When the gas-phase reaction FeBr → Fe + Br is calculated with PBE0-D3(BJ) (remark: a ground state's spin is unsure), the BDE at 298 K is 287.9 kJ/mol and the reaction entropy at 298 K and 1 bar is 95 J/(mol K).

We ran ωB97M-V//PBE0-D3(BJ) on the gas-phase reaction Hf2I8 → 2 HfI4 (remark: not checked against measurements) and found that its reaction enthalpy for dissociation at 298 K is 28.4 kJ/mol.

When HfI bound to the Si-terminated (210) face of HfSi (unit cell with b < c < a) is calculated with rev-vdW-DF2, the minimum adsorbate–surface Hf–Si distance is 2.50 Å, the shortest bond between an Hf atom of the adsorbate and an Hf atom of the surface is 3.07 Å, the minimum adsorbate–surface I–Hf distance is 3.11 Å and the Hf–I bond distance in the adsorbate is 2.80 Å.

When the gas-phase dissociation MnO2Cl → MnO2 + Cl is calculated with r2SCAN-D4//ωB97X-D3(BJ) (remark: not checked against measurements; a ground state's spin is unsure), the 0 K bond dissociation energy is 3.54 eV.

We ran BEEF-vdW on rev-vdW-DF2 geometries on an ordered monolayer of the alkyne C14H26 (R-C≡CH → RCC* + ½ H2, R = dodecyl) on clean Co(0001) (packing density 4.76 molecules/nm², 1 per supercell) (remark: this kind of calculation missed its lab check; such changes were mostly too negative) and found that its work function shift ΔΦ on coating is -1.22 eV.

We ran harmonic transition-state theory on r2SCAN+rVV10//rev-vdW-DF2 on the reaction AlH(CH3)2F* → AlH(CH3)2* + F* on Al/Rh-terminated RhAl(110) (remark: the same calculation in rev-vdW-DF2 missed its lab check on barriers; a bond is so stretched that an adsorbate may be little more than its pieces) and found that its log10 of the reverse rate constant in s⁻¹ at 300 °C, per site at unit coverages is 9.9.

We ran HSE06 on the O self-interstitial in tetragonal rutile SnO2 (charge +1, spin 1/2, about C1 symmetry, nucleus: Sn with 7 O at 1.94 to 2.34 Å, 2.28 Å from the atom with the most spin) (remark: the isotropic part lacks core polarization) and found that its isotropic component of the tin-119 hyperfine tensor is -7.86 MHz and its axial component b of the tin-119 hyperfine tensor (A∥ = A_iso + 2b) is 0.40 MHz.

We ran transition-state theory on r2SCAN+rVV10 on the reaction MoCl5 → MoCl4* + Cl* at a full inhibitor layer of acetic acid (bound by AcOH → C2H3O* + O* + ½ H2; 3.9 per nm²), less one molecule per cell, on clean Mo(110) (1.54 nm² supercell, gas pressure 10 Pa) (remark: not checked against measurements; an upper limit; the inhibitors move aside, over an unknown barrier; with estimated vibrations) and found that its base-10 logarithm of the reactive sticking coefficient, 400 °C is 0.0.